First-principles data

We ran r²SCAN on Ni3Bi2S2 in R-3m and found that its unscreened plasma energy of free electrons is 4.84 eV, its least unscreened plasma energy over polarisations is 4.74 eV, its lowest plasmon is 18.94 eV, its plasmonic quality −ε1/ε2 at 633 nm is 0.04, its sunlight absorbed by an opaque piece is 41 % and its daylight through a 10 nm film is 22 %.
When GeP4 in P21/c is calculated with r²SCAN, the unscreened plasma energy of free electrons is 2.04 eV, the least unscreened plasma energy over polarisations is 1.58 eV, the sunlight absorbed by an opaque piece is 52 %, the daylight through a 10 nm film is 21 %, the width of hyperbolic range is 0.00 eV and the mean interband ε2 from 800 to 2500 nm is 18.
When Al$_4$Rh$_2$La$_3$ in No. 12 is calculated with r²SCAN, the unscreened plasma energy of free electrons is 2.53 eV, the least unscreened plasma energy over polarisations is 2.21 eV, the lowest plasmon is 12.95 eV, the plasmonic quality −ε1/ε2 at 633 nm is 0.24, the sunlight absorbed by an opaque piece is 42 % and the daylight through a 10 nm film is 28 %.
When MgPt in P4/mmm is calculated with r²SCAN, the unscreened plasma energy of free electrons is 7.43 eV, the least unscreened plasma energy over polarisations is 6.28 eV, the lowest plasmon is 15.65 eV, the plasmonic quality −ε1/ε2 at 633 nm is 0.84, the sunlight absorbed by an opaque piece is 26 % and the daylight through a 10 nm film is 29 %.
We ran r²SCAN on GaCo$_3$Ta$_2$ in No. 194 and found that its unscreened plasma energy of free electrons is 2.94 eV, its least unscreened plasma energy over polarisations is 2.41 eV, its lowest plasmon is 19.45 eV, its plasmonic quality −ε1/ε2 at 633 nm is 0.02, its sunlight absorbed by an opaque piece is 40 % and its daylight through a 10 nm film is 20 %.
We ran r²SCAN on Zn$_3$Au$_2$Pt in No. 15 and found that its unscreened plasma energy of free electrons is 6.78 eV, its least unscreened plasma energy over polarisations is 6.08 eV, its plasmonic quality −ε1/ε2 at 633 nm is 0.32, its sunlight absorbed by an opaque piece is 31 %, its daylight through a 10 nm film is 28 % and its width of hyperbolic range is 0.00 eV.
When Al$_9$Mg$_2$La in No. 166 is calculated with r²SCAN, the unscreened plasma energy of free electrons is 5.71 eV, the lowest plasmon is 14.06 eV, the plasmonic quality −ε1/ε2 at 633 nm is 0.80, the sunlight absorbed by an opaque piece is 22 %, the daylight through a 10 nm film is 12 % and the width of hyperbolic range is 0.00 eV.
We ran r²SCAN on InCu$_5$Sc$_6$ in No. 65 and found that its unscreened plasma energy of free electrons is 3.91 eV, its least unscreened plasma energy over polarisations is 3.66 eV, its lowest plasmon is 12.91 eV, its plasmonic quality −ε1/ε2 at 633 nm is 0.06, its sunlight absorbed by an opaque piece is 45 % and its daylight through a 10 nm film is 44 %.
When TaInS$_2$ in No. 194 is calculated with r²SCAN, the unscreened plasma energy of free electrons is 3.99 eV, the least unscreened plasma energy over polarisations is 2.88 eV, the lowest plasmon is 19.74 eV, the sunlight absorbed by an opaque piece is 52 %, the daylight through a 10 nm film is 55 % and the width of hyperbolic range is 0.33 eV.
When CuPt$_2$Si$_4$ in No. 166 is calculated with r²SCAN, the unscreened plasma energy of free electrons is 5.98 eV, the least unscreened plasma energy over polarisations is 4.47 eV, the lowest plasmon is 19.25 eV, the plasmonic quality −ε1/ε2 at 633 nm is 0.19, the sunlight absorbed by an opaque piece is 38 % and the daylight through a 10 nm film is 29 %.
We ran r²SCAN on LaSb$_2$O$_6$ in No. 162 and found that its unscreened plasma energy of free electrons is 1.92 eV, its least unscreened plasma energy over polarisations is 0.16 eV, its lowest plasmon is 1.04 eV, its interband onset is 1.77 eV, its width of clear window above plasmon is 0.72 eV and its sunlight absorbed by an opaque piece is 83 %.
We ran r²SCAN on CdRh$_2$Gd$_2$ in No. 71 and found that its unscreened plasma energy of free electrons is 3.88 eV, its least unscreened plasma energy over polarisations is 3.55 eV, its lowest plasmon is 11.85 eV, its sunlight absorbed by an opaque piece is 45 %, its daylight through a 10 nm film is 28 % and its width of hyperbolic range is 0.00 eV.
We ran r²SCAN on Y6Ag2Zn in Immm and found that its unscreened plasma energy of free electrons is 1.82 eV, its least unscreened plasma energy over polarisations is 1.62 eV, its lowest plasmon is 11.80 eV, its plasmonic quality −ε1/ε2 at 633 nm is 0.27, its sunlight absorbed by an opaque piece is 41 % and its daylight through a 10 nm film is 29 %.
We ran r²SCAN on TaRhIrAl in I-4m2 and found that its unscreened plasma energy of free electrons is 3.11 eV, its least unscreened plasma energy over polarisations is 2.22 eV, its lowest plasmon is 22.49 eV, its sunlight absorbed by an opaque piece is 48 %, its daylight through a 10 nm film is 19 % and its width of hyperbolic range is 0.00 eV.
We ran r²SCAN on AuCu$_2$Pd in No. 123 and found that its unscreened plasma energy of free electrons is 6.65 eV, its least unscreened plasma energy over polarisations is 6.36 eV, its plasmonic quality −ε1/ε2 at 633 nm is 0.56, its sunlight absorbed by an opaque piece is 33 %, its daylight through a 10 nm film is 28 % and its width of hyperbolic range is 0.00 eV.
We ran r²SCAN on Pd$_5$BaGe$_2$ in No. 71 and found that its unscreened plasma energy of free electrons is 3.93 eV, its least unscreened plasma energy over polarisations is 3.43 eV, its lowest plasmon is 12.06 eV, its plasmonic quality −ε1/ε2 at 633 nm is 0.13, its sunlight absorbed by an opaque piece is 43 % and its daylight through a 10 nm film is 28 %.
We ran r²SCAN on Al$_2$Ni$_5$Ge in No. 139 and found that its unscreened plasma energy of free electrons is 4.23 eV, its least unscreened plasma energy over polarisations is 4.14 eV, its lowest plasmon is 18.45 eV, its plasmonic quality −ε1/ε2 at 633 nm is 0.41, its sunlight absorbed by an opaque piece is 38 % and its daylight through a 10 nm film is 29 %.
We ran r²SCAN on Al$_2$CuV in No. 123 and found that its unscreened plasma energy of free electrons is 3.49 eV, its least unscreened plasma energy over polarisations is 3.10 eV, its lowest plasmon is 17.77 eV, its sunlight absorbed by an opaque piece is 49 %, its daylight through a 10 nm film is 26 % and its width of hyperbolic range is 0.00 eV.
We ran r²SCAN on Ba2Ag7Ga2 in C2/m and found that its unscreened plasma energy of free electrons is 3.68 eV, its least unscreened plasma energy over polarisations is 3.12 eV, its lowest plasmon is 8.99 eV, its plasmonic quality −ε1/ε2 at 633 nm is 0.76, its sunlight absorbed by an opaque piece is 32 % and its daylight through a 10 nm film is 33 %.
When Ru$_2$NiNb in No. 123 is calculated with r²SCAN, the unscreened plasma energy of free electrons is 6.18 eV, the least unscreened plasma energy over polarisations is 5.78 eV, the lowest plasmon is 10.05 eV, the sunlight absorbed by an opaque piece is 33 %, the daylight through a 10 nm film is 8 % and the width of hyperbolic range is 0.00 eV.
When Ta5Ga2Al in I4/mcm is calculated with r²SCAN, the unscreened plasma energy of free electrons is 2.81 eV, the least unscreened plasma energy over polarisations is 2.07 eV, the lowest plasmon is 20.13 eV, the sunlight absorbed by an opaque piece is 45 %, the daylight through a 10 nm film is 22 % and the width of hyperbolic range is 0.00 eV.
When tetragonal Ge2Ni2Tb in I4/mmm is calculated with r²SCAN, the unscreened plasma energy of free electrons is 4.95 eV, the least unscreened plasma energy over polarisations is 4.46 eV, the lowest plasmon is 16.52 eV, the plasmonic quality −ε1/ε2 at 633 nm is 0.00, the sunlight absorbed by an opaque piece is 45 % and the daylight through a 10 nm film is 40 %.
We ran r²SCAN on PtYBa$_2$O$_6$ in No. 225 and found that its unscreened plasma energy of free electrons is 1.59 eV, its lowest plasmon is 0.82 eV, its width of clear window above plasmon is 0.60 eV, its sunlight absorbed by an opaque piece is 84 %, its daylight through a 10 nm film is 91 % and its mean interband ε2 from 800 to 2500 nm is 0.65.
We ran r²SCAN on Cu$_2$PdMn in No. 123 and found that its unscreened plasma energy of free electrons is 5.56 eV, its least unscreened plasma energy over polarisations is 5.45 eV, its plasmonic quality −ε1/ε2 at 633 nm is 0.09, its sunlight absorbed by an opaque piece is 36 %, its daylight through a 10 nm film is 19 % and its width of hyperbolic range is 0.00 eV.